First-principles data

BaCuGe (No. 187) by mBEEF => cell volume per atom 26 Å^3/atom
Nb3TiCN3 (No. 99) by r²SCAN => cell volume per atom 11 Å^3/atom